Computed values

Compound & Space group & System & Functional & Remark & Result \\
\hline
bixbyite In$_2$O$_3$ & #206 & Zn$_{In}$-Zr$_{In}$, charge +1, spin 1/2, on the In site with 6 O at a mean 2.19 Å and the In site with 6 O at a mean 2.19 Å, about C1 symmetry, nucleus: Zr with 6 O at 2.06 to 2.19 Å, part of the defect, 6.17 Å from the atom with the most spin & DD-PBE0 on HSE06 geometries & the isotropic part lacks core polarization & ⁹¹Zr anisotropic hyperfine coupling constant b (A∥ = a + 2b) -0.07 MHz \\
Rh(CH$_2$CHCH$_2$)(CO)$_2$* → Rh(CH$_2$CHCH$_2$)(CO)* + CO* on CH$_2$CHCH$_2$-precovered Rh(211) (1.9 CH$_2$CHCH$_2$/nm²) & - & 1.07 nm² cell & rev-vdW-DF2 & the layer rearranges into a higher form than its reference, and a lower one may exist & stretched Rh-C bond length in the TS geometry (bond breaking) 2.52 angstrom; magnitude of the imaginary frequency at the transition state in the rigid-slab approximation 244 cm⁻¹; net charge on the adsorbate at the saddle point (Bader partitioning) -0.53 e; zero-point energy correction to the forward activation energy -0.03 eV \\
the reaction Si2H6* → SiH3SiH2* + H* on Ru/Si-terminated CsCl-type RuSi(110) precovered with 3.1 PF3 per nm² & - & 0.97 nm² cell & r²SCAN+rVV10//rev-vdW-DF2 & the same calculation in rev-vdW-DF2 missed its lab check on clean surfaces' barriers; an adsorbate has partly split; it may split as it lands & activation barrier relative to the adsorbed reactant 0.92 eV \\
low quartz (SiO$_2$) & - & Ge$_{Si}$-Sn$_{Si}$, net spin 1 μB at charge -1 and 0 μB at charge -2 & r²SCAN + one-dimensional multiphonon theory with HSE06 coupling & the same atoms are lower as another defect; the repulsion is overstated; such values missed their lab check badly, and real capture can be far faster & direct multiphonon-emission cross section for conduction-band electron capture at 300 K, q = -1 2.1e-18 cm² \\
reaction 49/13 ZrAl3(s) + Zr(N(CH3)2)3Cp(g) → 27/13 Al4C3(s) + 3 AlN(s) + 62/13 ZrC(s) + 23/2 H2(g) & - & - & RPBE//rev-vdW-DF2 & this method missed its lab check, putting depositions too far uphill & reaction energy without zero-point or thermal corrections -4.07 eV; reaction free energy ΔG(T = 200 °C, p$_i$ = 1 bar for each gas) -11.74 eV; reaction free energy ΔG(T = 300 °C, p$_i$ = 1 bar for each gas) -12.77 eV; reaction free energy ΔG(T = 400 °C, p$_i$ = 1 bar for each gas) -13.85 eV \\
initially clean α-Al$_2$O$_3$(1$\bar{1}$02) surface after adsorption of 12.3 HF molecules per nm² & - & 1.22 nm² cell & HSE06//r²SCAN+rVV10 & a rebuilt layer, which a real surface needn't reach & change in the vacuum level from the unmodified surface, with potentials aligned deep in the slab 1.41 eV \\
a single Mn adatom at an A step (with a square microfacet) of Hf(0001) & - & - & PBEsol & the same calculation in r2SCAN+rVV10 missed its lab check on barriers; a lower route may have been missed; functionals disagree on its spin & step-edge diffusion barrier (hopping along the step's foot) 0.658 eV \\
H_Cu defect 3.6 Å below the Cu(100) surface & - & H sits at the side of the vacancy, whose formation is included & r²SCAN+rVV10 on rescaled rev-vdW-DF2 geometries & the same calculation in rev-vdW-DF2 missed its lab check on pure metals & replacement energy of Cu by H, with ½ H$_2$(g) as the H source and solid Cu as the Cu reservoir 1.34 eV; E$_{segr}$ from a like site at 5.4 Å depth to this site (negative if exothermic) 0.03 eV \\
HfO$_2$($\bar{1}$11) (monoclinic, hydroxylated, terminal OH 2.3/nm², bridging OH 2.3/nm²) & - & band of the antisymmetric Ga-C stretch of CH2 bonded to C and Ga (one mode per cell) at the reacting site after the step O-H* + GaEt3 → O-GaEt2* + C2H6, 1.3 nm² cell & rev-vdW-DF2 & not checked against measurements; the product may have lower forms & I$_{IR}$ per cell (E ⊥ surface) 2.9 km/mol \\
wurtzite ZnO & P63mc & Ag on Zn's site next to In on Zn's site, in its lowest form at each charge & r2SCAN & its two charges lie on unlike sites or axes; not checked against measurements & (+1/0) level relative to the valence band maximum 0.14 eV; pressure derivative of the (+1/0) level position above the valence-band maximum -4 meV/GPa; pressure coefficient of E$_C$ − ε(+1/0) 14 meV/GPa \\
wurtzite ZnO with Zr on 4.17% of the cation sites and compensating vacancies on 4.17% of the cation sites & - & stress-free, one quasi-random Zn44Zr2O48 cell, uniform polarization reversal through the layered hexagonal structure & r²SCAN+rVV10 & - & saddle-point volume per cation site 22.68 Å³; ratio of lattice constants c/a at the transition state 1.312; calculated bandgap energy (at the transition state) 1.36 eV \\
initially bare rutile GeO2(110), after replacing 3.7 O per nm² by S & - & 1.07 nm² cell & HSE06//r²SCAN+rVV10 & a rebuilt layer, which a real surface needn't reach; sensitive to the slab's thickness & change in the vacuum level from the unmodified surface, with potentials aligned deep in the slab -0.18 eV \\